Task: estimate the DFT-PBEsol result for the band of the Al-O stretch of OH bonded to two Al (2 modes per cell) at the reacting site after the step O-SiMe3* + ZnEt2 → O-ZnEt* + SiMe3Et (earlier: SiMe3(NMe2) binds at O-H and loses NMe2 as HNMe2) on hydroxylated α-Al$_{2}$O$_{3}$(0001) surface with 15.3 bridging OH groups per nm² (cell covering 1.4 square nanometres) (remark: not checked against measurements; another conformer than in r2SCAN+rVV10; the product may have lower forms; less sure, as it couples to atoms that were held; rough, from few k-points).
Answer: per-cell infrared absorption intensity summed over x and y in the surface plane 410 km/mol

Q: What does DFT (r2SCAN) give for Y on Zr's site next to a vacancy of O in ZrSiO4 (I41/amd) (charge -1) (remark: such values missed their lab check)?
A: The initial-state O 1s BE shift vs. pristine bulk (one atom, 2.2 Å from defect center) is -0.38 eV, the initial-state contribution to the O 1s XPS binding-energy shift from the pristine crystal, averaged over 2 atoms 2.4 Å from the defect centre is -0.52 eV, the initial-state contribution to the O 1s XPS binding-energy shift from the pristine crystal, averaged over 2 atoms 2.5 Å from the defect centre is -0.66 eV, the O 1s binding energy shift from the defect-free crystal in the initial-state approximation, for one atom 3.2 Å from the defect centre (lower value of 2 site types at this distance) is -0.66 eV, the initial-state O 1s core-level binding energy shift relative to the pristine crystal for an atom 3.2 Å from the defect center (higher value of 2 inequivalent site types at that distance) is -0.59 eV and the initial-state contribution to the O 1s XPS binding-energy shift from the pristine crystal, averaged over 2 atoms 3.3 Å from the defect centre is -0.15 eV.

Task: estimate the RPBE on r2SCAN geometries result for one impact of a neutral 25 eV Xe atom on F/Si(100) at a coverage of 13.5 atoms/nm² (starting from the clean p(2×2) buckled-dimer surface) (normal incidence, impact parameter 0.72 Å to F (1.0 Å above the top) and 1.81 Å to Si (0.2 Å below the top), slab at 0 K, at the instant of peak force on the projectile) (remark: not checked against measurements; one trajectory, not a mean).
Answer: potential energy V (zero for the slab at rest with the projectile far away) 5.77 eV

Q: What does ωB97X-D3(BJ) give for gas-phase ligand exchange between TaI$_{5}$ and SiCl$_{4}$ to form TaClI$_{4}$ and SiCl$_{3}$I?
A: The S(TS) − S(separated reactants) at 298 K and 1 bar on the singlet spin surface is -179.8 J/(mol K) and the ΔZPVE from the separated reactants to the singlet TS is 1.3 kJ mol⁻¹.

Task: estimate the rev-vdW-DF2 result for MoO2(acac)2 adsorbed on Mo(110) precovered with 4.6 NH per nm² (1.75 nm² cell, acac: acetylacetonate) (remark: this method missed its lab check on clean surfaces).
Answer: E$_{ad}$ (negative = bound) -5.50 eV

Q: What does RPBE ΔSCF on r2SCAN+rVV10 geometries give for a surface O atom (bonded to Ru, and to Si of the adsorbate; 0.8 Å above the adsorbate-free surface's top heavy atom) beside reacted SiH3(NEt2) (split into C4H11NSi (on O and Ru) and 2 × H (on Ru)) on 0.25 ML O(hcp)/Ru(0001)-(2×2) (adsorption density 0.99 nm⁻²) (remark: its lab check passed, but had no case like this; other products may be lower)?
A: The BE(O 1s) relative to the Fermi edge with single-line experimental calibration is 529.28 eV.

Task: estimate the HSE06 on r2SCAN geometries result for interstitial Be at the threading edge (a-type) dislocation in AlN (P63mc) (Burgers vector 1/3⟨11-20⟩, line along [0001], glide plane (1-100), core structure: 4 ring, one defect per 10.0 Å of line) (remark: the same calculation in r2SCAN missed its lab check in Si; the clean core has a lower form, which was corrected for).
Answer: defect–dislocation binding energy at E$_{F}$ = E$_{V}$ + 0.5 eV, positive for attraction 2.47 eV and defect–dislocation binding energy at E$_{F}$ = E$_{V}$ + 3.72 eV, positive for attraction 6.33 eV

Task: estimate the DFT (r2SCAN) result for C on O's site next to interstitial H in monoclinic ZrO2 (P21/c) (charge +3, on the O site with 3 Zr at 2.05 to 2.16 Å, atom: C with 1 H at 1.09 Å, 2 O at 1.44 to 1.46 Å and 3 Zr at 2.24 to 2.77 Å, part of the defect).
Answer: ground-state Bader charge of C 0.49 e